Simulation summary

DFT (r2SCAN) gives Ba3Y4O9 [R3] (window: 620 700) a strongest Raman line between 620 and 700 cm⁻¹ of 656 cm⁻¹, a scattering efficiency of the strongest Raman line between 620 and 700 cm⁻¹ of 0.1 10⁻⁹ per cm and steradian, a scattering efficiency of all the Raman lines between 620 and 700 cm⁻¹, longitudinal ones aside of 0.1 10⁻⁹ per cm and steradian, a share of the strongest Raman line between 620 and 700 cm⁻¹ in the spectrum's area of 0.00 % and a highest vibration at Γ, without the longitudinal shift of 656 cm⁻¹.